Computed values

[HISS] TlCaTeI, Br substitutional on I in a sheet, substitution level 1/9: computed max. energy gap near E_F = 3.179 eV, computed highest occupied to lowest unoccupied eigenvalue gap = 3.179 eV
[SevenNet-l3i5 (machine-learned potential)] trigonal Al2SrGe2O8 (space group P-3): atomic volume = 15.1 A^3/atom
[HSE06] cubic niobium oxide (NbO) (space group Pm-3m), Zn substitutional on Nb, substitution level 1/12: DOS within ~0.4 eV of E_F = 0.236 states/eV per atom
[GGA-PBEsol] V4AuC2S (space group P-6m2): K_0 = 216 GPa
[GGA-PBEsol] cubic Hf-Fe-Rh-In compound HfFeRhIn (space group F-43m), Pb substitutional on In, substitution level 1/8: DOS within ~0.4 eV of E_F = 0.556 states/eV per atom, spin polarisation near the Fermi level = 4.28 %, total magnetization of the cell = 0.382 Bohr magnetons, maximum local spin moment = 0.065 Bohr magnetons
[HSE06] tetragonal strontium yttrium copper oxide (Sr2YCu3O6) (space group P4/mmm), (101) facet, film 10.7 angstroms in thickness (remark: doubtful): DOS within ~0.2 eV of E_F = 0.141 states/eV per atom
[MS-PBEl] trigonal CdNa2STe (space group P3m1), (11-20) facet, film 9.1 angstroms in thickness (remark: doubtful: it includes the strain energy of another functional's geometry): surface formation energy = 0.27 J m⁻²
[PET-OMat-S (machine-learned potential)] orthorhombic Y-Ni-Al-Ga compound Y6Ni6Al2Ga (space group Immm): enthalpy of formation = -0.56 eV per atom
[HISS] rhombohedral CuSiAsS (space group R3m), (11-20) facet, film 7.5 angstroms in thickness (remark: doubtful: it includes the strain energy of another functional's geometry): surface formation energy = 0.69 J m⁻²
[r²SCAN] monoclinic barium vanadium oxide (Ba2V3O9) (space group P21) (remark: doubtful: differences from other cells or methods may come from unequal k-meshes, smearings or other settings): maximum local spin moment = 0.769 Bohr magnetons
[vdW-DF2] hexagonal Au-Al compound AuAl (space group P63/mcm), (0001) facet, film 7.1 angstroms in thickness (remark: doubtful: it includes the strain energy of another functional's geometry): surface formation energy = 0.53 J m⁻²
[MACE-MPA-0 (machine-learned potential)] tetragonal ordered In0.5Al0.5Se (space group I4/mcm): Voigt–Reuss–Hill shear modulus = 16.26 GPa, VRH-averaged elastic modulus E = 39.92 GPa, elastic tensor component C11 = 53.79 GPa, elastic tensor component C12 = 18.81 GPa, elastic tensor component C13 = 4.14 GPa, elastic tensor component C33 = 58.34 GPa
[vdW-DF-C09] orthorhombic tin zinc selenide (SnZnSe2) (space group Pmmn), neutral O interstitial, 32-atom host supercell: total magnetization of the cell = 0.001 Bohr magnetons, maximum local spin moment = 0.000 Bohr magnetons
[r2SCAN+D3(BJ)] monoclinic Sn4TaS5Se5 (space group Cm), two-dimensional crystal, 2L: average nearest-neighbour interatomic distance = 2.574 Å, geometric thickness (center to center of the outermost atoms) = 9.526 Å, mean interlayer d-spacing = 6.093 Å
[HSE06] rhombohedral magnesium palladium oxide (MgPdO3) (space group R-3): atomic volume = 10.4 A^3/atom
[GGA-PBEsol] hexagonal Sc-Pt-Ga compound ScPtGa (space group P-6m2), neutral B interstitial, 36-atom host supercell: DOS within ~0.4 eV of E_F = 0.516 states/eV per atom
[LDA] monoclinic cobalt silicide (CoSi) (space group C2/m): computed bandgap = 0.00 eV
[GGA-PBEsol] CuMn2InSe4 (space group I-42m), neutral Cu-on-Se antisite, 32-atom cell, from the pure elements: E_form = 3.05 eV
[r²SCAN] PtSn2 (space group P21/c), (001) surface, 12.0 Å film: surface formation energy = 0.79 J m⁻²
[GGA-PBEsol] InAl2N3 (space group Cc): enthalpy of formation = -0.94 eV per atom
[BEEF-vdW] Cs2NaLiTe2 (space group P-4m2): atomic volume = 39.8 A^3/atom
[vdW-DF3-opt1] Nb4InGaB2 (space group P-6m2), Cd substituting for In, 1 in 4: DOS within ~0.4 eV of E_F = 0.376 states/eV per atom
[r²SCAN] cubic Zr-Cu-Au-In compound Zr4Cu3AuIn4 (space group P-43m): density ρ = 8.132 g/cm^3, average nearest-neighbour interatomic distance = 2.705 Å, unit-cell parameter a = 6.278 Å, average distance from Au to its 8 nearest neighbors = 2.774 Å, average distance from Cu to its 8 nearest neighbors = 2.700 Å
[N12] monoclinic Ca3SrSiGe (space group Pm): atomic volume = 27.5 A^3/atom